crystal; case; functional; remark; VBM depth below vacuum [eV]
WSe2; two-dimensional (2D) nanosheet, two monolayers stacked with a 180° twist, selenium over hollow sites; DFT-PBE; -; 4.9
PtSe2; two-dimensional (2D) nanosheet, parallel-stacked bilayer, Se on top of Pt; DFT (LDA); -; 5.4
GeC; two-dimensional (2D) nanosheet; DFT (LDA); -; 5.1
BP; two-dimensional (2D) nanosheet, untwisted bilayer, B facing a hollow of the other layer; revTPSS; doubtful; 5.1
InGaS2; two-dimensional (2D) nanosheet, untwisted bilayer, S facing a hollow of the other layer; PBE+D3; doubtful; 5.7
GaS; two-dimensional (2D) nanosheet, parallel-stacked bilayer, S on top of Ga; PBE+D3(BJ); -; 5.9
SnSe2; two-dimensional (2D) nanosheet, bilayer, 0° twist, Se over deeper-lying Se; PBE+D3; -; 5.7
BiSbSe2Te; two-dimensional (2D) nanosheet, two monolayers stacked with a 180° twist, selenium above antimony; revPBE+D3(BJ); -; 5.1
GeSe2; sheet; r2SCAN+D3(BJ); -; 5.9
PbSe; sheet, two layers, turned 180°, Pb over Pb; rVV10; doubtful; 6.1
InTe; sheet; PBE+D3; -; 5.5
Bi2Se2Te; sheet, two layers, turned 180°, Se over Se; HSE06@PBE; -; 6.0
Bi2SeTe2; two-dimensional (2D) nanosheet, 2L, parallel orientation, Te eclipsing Te; MS2; doubtful; 5.8
SnS2; two-dimensional (2D) nanosheet, bilayer, 180° twist, S on top of S; DFT (LDA); -; 6.9
ScSbTe3; two-dimensional (2D) nanosheet, two monolayers stacked with a 180° twist, tellurium above antimony; r2SCAN+rVV10; doubtful; 3.5
MoSe2; two-dimensional (2D) nanosheet, bilayer, 180° twist, Se on top of Se; hybrid DFT (HSE06); -; 5.7
WS2; two-dimensional (2D) nanosheet, bilayer, 180° twist, S on top of S; HSE06@PBE; -; 5.7
ZrSSe; two-dimensional (2D) nanosheet, bilayer, 180° twist, S on top of S; DFT (LDA); -; 6.0
Sb2SSeTe; two-dimensional (2D) nanosheet, parallel-stacked bilayer, Te on top of Se; PBE+D3(BJ); doubtful; 5.8
WSeTe; sheet, two layers, turned 180°, Se over a hollow; DFT (LDA); doubtful; 4.2
WSTe; two-dimensional (2D) nanosheet, parallel-stacked bilayer, S on top of Te; r2SCAN+D3(BJ); doubtful; 3.1
InSe; two-dimensional (2D) nanosheet, 2L, parallel orientation, Se eclipsing Se; r2SCAN+rVV10; -; 6.0
BN; sheet, two layers, parallel, N over B; hybrid DFT (HSE06); doubtful: the step to a band edge, which was taken from another method's bands, may not hold here; 6.5
PtSSe; two-dimensional (2D) nanosheet, two monolayers stacked with a 180° twist, selenium above sulfur; r2SCAN+rVV10; doubtful; 6.6